- hcp osmium(10-10) surface: r2SCAN meta-GGA vacuum work function 5.08 eV; vs expt.: work function 5.34 eV (single crystal, (10-10) face)
- Hf3Cu4Si4(015) surface in Immm: r2SCAN meta-GGA vacuum work function 4.27 eV